Calculated properties

BaPtP (P-6m2, no. 187) was studied in DFT-r2SCAN, where its electronic DOS at the Fermi energy equals 0.45 per eV per atom.